Computed values

Co self-adatom on Co(0001) in the presence of 0.25 ML N by RPBE (remark: the added element's arrangement is assumed) → unsigned Hirshfeld spin moment of the adatom in its ground-state adsorption site 1.32 Bohr magnetons